According to r2SCAN+rVV10, hexagonal La6ZnBi2 (P-62m, hexagonal) has a nearest neighbours (La–Zn) of 3.09 Å and a nearest neighbours (La–Bi) of 3.41 Å.
According to r2SCAN, KLiPbF4 (P21/m) has a nearest neighbours (Li–F) of 1.80 Å, a nearest neighbours (Pb–F) of 2.41 Å and a nearest neighbours (K–F) of 2.63 Å.
According to r2SCAN, orthorhombic Ca2AgAu (Amm2, orthorhombic) has a nearest neighbours (Ag–Au) of 2.86 Å, a nearest neighbours (Ca–Ag) of 3.14 Å and a nearest neighbours (Ca–Au) of 3.14 Å.
At the r2SCAN level, hexagonal La3NiRh2Sn3 (P-62m, hexagonal) shows a nearest neighbours (Ni–Sn) of 2.75 Å, a nearest neighbours (Rh–Sn) of 2.93 Å and a nearest neighbours (La–Rh) of 3.07 Å.
According to r2SCAN, Ca3Cu4Al2 (C2/m) has a nearest neighbours (Cu–Al) of 2.46 Å and a nearest neighbours (Ca–Cu) of 2.88 Å.
At the r2SCAN+U+rVV10 level, K2CrSnBr6 (P21/c) shows a nearest neighbours (Cr–Br) of 2.55 Å, a nearest neighbours (Sn–Br) of 2.92 Å and a nearest neighbours (K–Br) of 3.26 Å.
According to r2SCAN, CuGaAl2 (P4/mmm) has a nearest neighbours (Cu–Al) of 2.58 Å and a nearest neighbours (Ga–Ga) of 2.79 Å.
At the r2SCAN level, rhombohedral Na3Ga(SO4)3 (R-3, rhombohedral) shows a nearest neighbours (S–O) of 1.45 Å, a nearest neighbours (Ga–O) of 1.95 Å and a nearest neighbours (Na–O) of 2.29 Å.
According to r2SCAN, tetragonal MnFe3 (I4/mmm, tetragonal) has a nearest neighbours (Fe–Fe) of 2.55 Å and a nearest neighbours (Mn–Fe) of 2.55 Å.
At the r2SCAN level, YMg14Ni (Amm2) shows a nearest neighbours (Mg–Ni) of 2.73 Å, a nearest neighbours (Mg–Mg) of 2.88 Å and a nearest neighbours (Y–Ni) of 3.10 Å.
According to r2SCAN, monoclinic Ca4Pd3Ag2 (C2/m, monoclinic) has a nearest neighbours (Pd–Pd) of 2.68 Å, a nearest neighbours (Pd–Ag) of 2.83 Å and a nearest neighbours (Ca–Pd) of 2.91 Å.
At the r2SCAN level, orthorhombic TiV2Au (Ama2, orthorhombic) shows a nearest neighbours (Ti–V) of 2.47 Å, a nearest neighbours (V–V) of 2.47 Å and a nearest neighbours (Ti–Au) of 2.75 Å.
At the r2SCAN+U level, trigonal FeGeIrO6 (P-31c, trigonal) shows a nearest neighbours (Ge–O) of 1.89 Å, a nearest neighbours (Ir–O) of 1.95 Å and a nearest neighbours (Fe–O) of 2.05 Å.
According to r2SCAN, Sc5NiAu4 (P4/mmm) has a nearest neighbours (Sc–Ni) of 2.79 Å and a nearest neighbours (Sc–Au) of 2.91 Å.
At the r2SCAN level, tetragonal Sr2Pt4Zn3Sb (P-4m2, tetragonal) shows a nearest neighbours (Pt–Zn) of 2.52 Å, a nearest neighbours (Pt–Sb) of 2.62 Å and a nearest neighbours (Sr–Pt) of 3.31 Å.
At the r2SCAN+rVV10 level, C9H16BF4FeN5O3 (Cc) shows a nearest neighbours (C–H) of 1.08 Å, a nearest neighbours (O–N) of 1.14 Å, a nearest neighbours (C–N) of 1.35 Å, a nearest neighbours (B–F) of 1.40 Å and a nearest neighbours (Fe–N) of 1.66 Å.